Calculated properties

interstitial H in amorphous SnO2, 156-atom sample no. 6 / HSE06 + transition-state theory with r2SCAN prefactors (remark: a learned potential made the glass; the activation energy is too high, to judge by measurements on In-Ga-Zn oxides) / log D (base 10, D in cm²/s) for the +1 charge state at 100 °C -19.5 / log D (base 10, D in cm²/s) for the +1 charge state at 200 °C -15.7 / log D (base 10, D in cm²/s) for the +1 charge state at 300 °C -13.3 / log D (base 10, D in cm²/s) for the +1 charge state at 400 °C -11.6
interstitial H in amorphous In-Ga-Zn oxide (In:Ga:Zn = 1:2:1), 171-atom sample no. 3 / HSE06 (relaxed in HSE06) + transition-state theory with r2SCAN prefactors (remark: a learned potential made the glass; the activation energy is too high, to judge by measurements) / log D (base 10, D in cm²/s) for the +1 charge state at 100 °C -17.7 / log D (base 10, D in cm²/s) for the +1 charge state at 200 °C -14.1 / log D (base 10, D in cm²/s) for the +1 charge state at 300 °C -11.8
interstitial H in amorphous Ga-Zn-O with an Ga/Zn atomic ratio of 1/1, N = 162 atoms, sample 5 / HISS + transition-state theory with r2SCAN prefactors (remark: a learned potential made the glass; the activation energy is too high, to judge by measurements) / log D (base 10, D in cm²/s) for the +1 charge state at 100 °C -15.4 / log D (base 10, D in cm²/s) for the +1 charge state at 200 °C -12.6 / log D (base 10, D in cm²/s) for the +1 charge state at 300 °C -10.9 / log D (base 10, D in cm²/s) for the +1 charge state at 400 °C -9.6
interstitial H in amorphous In2O3 (in cells of 150 atoms), N = 150 atoms, sample 6 / DD-PBE0 + transition-state theory with r2SCAN prefactors (remark: a learned potential made the glass; the activation energy is too high, to judge by measurements on In-Ga-Zn oxides) / log D (base 10, D in cm²/s) for the +1 charge state at 100 °C -20.7 / log D (base 10, D in cm²/s) for the +1 charge state at 200 °C -16.5 / log D (base 10, D in cm²/s) for the +1 charge state at 300 °C -13.7 / log D (base 10, D in cm²/s) for the +1 charge state at 400 °C -11.8
interstitial H in a non-crystalline In-Ga-Zn mixed oxide (In:Ga:Zn = 4:1:1 by moles of metal), N = 174 atoms, sample 6 / r2SCAN + transition-state theory (remark: a learned potential made the glass; the activation energy is too high, to judge by measurements) / log D (base 10, D in cm²/s) for the +1 charge state at 100 °C -18.5 / log D (base 10, D in cm²/s) for the +1 charge state at 200 °C -14.7 / log D (base 10, D in cm²/s) for the +1 charge state at 300 °C -12.2 / log D (base 10, D in cm²/s) for the +1 charge state at 400 °C -10.5